Q: What does r2SCAN give for a (111)-oriented Bi1 Cs3 P2 Zn3 surface in Cmcm?
A: The surface energy per unit area is 0.3 J/m2.

Task: estimate the r2SCAN result for a (10-12)-oriented C2 Ti1 W1 surface in P6_3/mmc.
Answer: surface energy per unit area 3.0 J/m2

Q: What does r2SCAN give for the (20-21) surface of Sr3RhPt2Sn3 in P-62m?
A: The surface energy per unit area is 0.8 J/m2.

Task: estimate the r2SCAN result for a (10-14)-oriented Cd1 Ga4 Pt4 Si3 surface in R3m.
Answer: surface energy per unit area 1.0 J/m2